First-principles data

La$_2$Gd$_4$O$_9$ (space group C2/m) by HSE06 hybrid DFT => computed minimum direct band gap 4.96 eV
BaSr$_2$La$_3$Te$_6$ (space group P4/mmm) by r²SCAN+rVV10 => elastic shear modulus 26 GPa, E-modulus 66 GPa
VIO5 (space group P21) by r²SCAN+rVV10 => cell volume per atom 13.1 Å^3/atom
orthorhombic Mn$_2$B, (101) slab, slab: large by r2SCAN meta-GGA => r²SCAN adsorption energy of H -0.73 eV, r²SCAN adsorption energy of Cl -1.76 eV, r2SCAN-calculated ΔΔE_ads(H − Cl) 1.02 eV
Ti$_3$Si$_{21}$N$_{32}$ (space group P$\bar{6}$) by HSE06 hybrid DFT => formation energy per atom -1.18 eV/atom
LiCaMgInTe4 (space group I-4) by r²SCAN+rVV10 => cell volume per atom 35.8 Å^3/atom
In$_2$VO$_5$ (space group Pna2$_1$) by r²SCAN+U => calculated density 6.39 g cm⁻³, signed distance to the hull of all other phases (positive above) 0 meV per atom; vs lab value: In2VO5 (Pnma): density 6.52 g/cm³ (single crystal, measured density)
Lu$_2$N (space group P6$_3$/mmc) by r2SCAN meta-GGA => calculated density 10.77 g cm⁻³, atomisation energy per atom 5.68 eV/atom, DOS at E$_F$ 0.577 per eV per atom
Co$_2$ZnGa$_4$Ge (space group Pm), (111) slab by RPBE => adsorption energy of atomic hydrogen at the GGA-RPBE level -0.24 eV
YUO$_4$ (space group R$\bar{3}$m) by r2SCAN meta-GGA => calculated density 8.44 g cm⁻³, signed distance to the hull of all other phases (positive above) -25 meV per atom, atomisation energy per atom 7.28 eV/atom
HfGe (space group Cmcm), (010) slab by r2SCAN meta-GGA (remark: on (010), next to Ge and Hf) => kinetic barrier to dissociative adsorption of H$_2$ gas with the r2SCAN meta-GGA 0.63 eV, energy barrier for H$_2$ dissociation from the molecularly adsorbed state (r²SCAN) 0.94 eV, transition-state energy E$_{TS}$ for dissociative adsorption of H$_2$ (r²SCAN) 0.63 eV, energy of dissociatively adsorbed H$_2$ with adjacent fragments, using the r²SCAN functional 0.57 eV
CsTi$_3$W$_4$Si$_{14}$N$_{28}$ (space group P$\bar{6}$) by r2SCAN meta-GGA (remark: the magnetic order is undecided) => magnetic moment per atom 0.02 μB per atom
Ba$_4$Ir$_3$O$_{12}$ (space group R$\bar{3}$m) by r2SCAN meta-GGA => elastic shear modulus 14 GPa, E-modulus 40 GPa
K$_3$LiMo$_6$Se$_8$ (space group P$\bar{1}$), neutral missing selenium atom (VSe), Se-rich by r²SCANh => defect formation enthalpy ΔH$_f$ 3.66 eV
Al2SnTe4 (space group I422) by r²SCAN+rVV10 => computed minimum direct band gap 1.11 eV
K$_2$Cu$_2$HfTe$_4$ (space group C222), hydrogen at an interstitial site (H$_{\mathrm{i}}$) by r²SCAN, against HSE06's band edges => donor level below the CBM 1.50 eV, deepest defect transition level, from the nearer of the VBM and CBM 0.87 eV, defect acceptor level above the valence band edge 0.87 eV